Simulation summary

## unsupported MgO(100) film (NaCl structure, Fm-3m, 8 cation layers), 2×2 slab, coverage of 1 H2O per 35 Å² on each face
r²SCAN+rVV10 results
remark: not checked against measurements
energy relative to the bulk rock salt (Fm-3m) phase and free H2O at 0 K: 133.8 meV per cation